G0W0 with spin-orbit coupling predicts that HfS3 (space group P21/m) has a theoretical VBM–CBM gap of 2.36 eV. Experiment gives it an optical gap of 2.8 eV (ZrSe3 type, optical absorption).